ordered GaSn0.5Ge0.5S3(011) (Fdd2) by r²SCAN+rVV10 → surface energy 0.32 J/m²
AlB2-type MgB2 (P6/mmm), (10-13) surface by r2SCAN meta-GGA → surface energy 2.00 J/m²